Computed values

cubic C (Fd-3m, cubic), oxygen at a substitutional site complexed with aluminum at a substitutional site, charge 0, Cs symmetry, atom: the defect's O, with 2 C and 1 Al as neighbours by DFT-r2SCAN => largest wavenumber from the one-atom partial Hessian (rest of the lattice frozen) 895 cm-1, ν̃_E (intermediate-stiffness axis, all other atoms fixed) 710 cm-1, Einstein-oscillator wavenumber ν̃_E for one atom vibrating along its axis of smallest force constant in an otherwise rigid lattice 582 cm-1
orthorhombic HfO<sub>2</sub> (Pca2<sub>1</sub>, orthorhombic), zirconium replacing hafnium complexed with nitrogen replacing oxygen, charge +1, at a 3-fold site of O, C1 symmetry, atom: the defect's N, with 1 O, 3 Hf and 1 Zr as neighbours by DFT-r2SCAN (remark: the structure may be metastable in r2SCAN) => largest wavenumber from the one-atom partial Hessian (rest of the lattice frozen) 683 cm-1, ν̃_E (intermediate-stiffness axis, all other atoms fixed) 553 cm-1, Einstein-oscillator wavenumber ν̃_E for one atom vibrating along its axis of smallest force constant in an otherwise rigid lattice 431 cm-1
alpha-quartz GeO<sub>2</sub> (P3<sub>1</sub>21, trigonal), hydrogen interstitial complexed with nitrogen replacing oxygen, charge 0, C1 symmetry, atom: the defect's H, with 1 N as neighbours by DFT-r2SCAN => largest wavenumber from the one-atom partial Hessian (rest of the lattice frozen) 3306 cm-1, ν̃_E (intermediate-stiffness axis, all other atoms fixed) 1166 cm-1, Einstein-oscillator wavenumber ν̃_E for one atom vibrating along its axis of smallest force constant in an otherwise rigid lattice 571 cm-1
zinc-blende GaAs (F-43m, cubic), hydrogen interstitial complexed with selenium replacing arsenic, charge 0, C3v symmetry, atom: the defect's H, with 1 Ga as neighbours by DFT-r2SCAN => largest wavenumber from the one-atom partial Hessian (rest of the lattice frozen) 1710 cm-1, ν̃_E (intermediate-stiffness axis, all other atoms fixed) 750 cm-1, Einstein-oscillator wavenumber ν̃_E for one atom vibrating along its axis of smallest force constant in an otherwise rigid lattice 748 cm-1
β-Si<sub>3</sub>N<sub>4</sub>, phosphorus replacing silicon complexed with boron replacing silicon, charge +1, C1 symmetry, atom: the defect's B, with 4 N as neighbours by DFT-r2SCAN (remark: the defect has a further local mode, which wasn't calculated) => largest wavenumber from the one-atom partial Hessian (rest of the lattice frozen) 782 cm-1, ν̃_E (intermediate-stiffness axis, all other atoms fixed) 685 cm-1, Einstein-oscillator wavenumber ν̃_E for one atom vibrating along its axis of smallest force constant in an otherwise rigid lattice 512 cm-1
h-BN (P6<sub>3</sub>/mmc, hexagonal), carbon replacing boron complexed with aluminum replacing boron, at the measured lattice, charge -1, C1 symmetry, atom: the defect's C, with 3 N as neighbours by DFT-r2SCAN (remark: the defect's name may not fit its relaxed structure) => largest wavenumber from the one-atom partial Hessian (rest of the lattice frozen) 1277 cm-1, ν̃_E (intermediate-stiffness axis, all other atoms fixed) 1125 cm-1, Einstein-oscillator wavenumber ν̃_E for one atom vibrating along its axis of smallest force constant in an otherwise rigid lattice 647 cm-1
A-type La<sub>2</sub>O<sub>3</sub>, silicon replacing lanthanum, charge +1, nearly C3v symmetry, atom: the defect's Si, with 4 O as neighbours by DFT-r2SCAN => largest wavenumber from the one-atom partial Hessian (rest of the lattice frozen) 648 cm-1, ν̃_E (intermediate-stiffness axis, all other atoms fixed) 644 cm-1, Einstein-oscillator wavenumber ν̃_E for one atom vibrating along its axis of smallest force constant in an otherwise rigid lattice 574 cm-1
diamond-cubic Ge, hydrogen interstitial complexed with aluminum at a substitutional site, at the measured lattice, charge 0, Cs symmetry, atom: the defect's H, with 1 Ge and 1 Al as neighbours by DFT-r2SCAN (remark: the cell may be too small) => largest wavenumber from the one-atom partial Hessian (rest of the lattice frozen) 2103 cm-1, ν̃_E (intermediate-stiffness axis, all other atoms fixed) 608 cm-1, Einstein-oscillator wavenumber ν̃_E for one atom vibrating along its axis of smallest force constant in an otherwise rigid lattice 314 cm-1